{"formula": "hexagonal Pd5Te", "sg": "P6322, #182", "xc": "r2SCAN with spin-orbit coupling", "mean spin-splitting energy ⟨ΔE⟩ at EF (r²SCAN) [meV]": 27}